Calculated properties

| formula | symmetry | functional | result |
|---|---|---|---|
| orthorhombic CN7V8W4Zr4 | Fmm2 | r²SCAN | mean distance from C to its 6 nearest neighbours 2.163 Å |
| monoclinic B4CNbZr5 | C2/m | r²SCAN | mean distance from C to its 6 nearest neighbours 2.352 Å; mean distance from B to its 6 nearest neighbours 2.402 Å |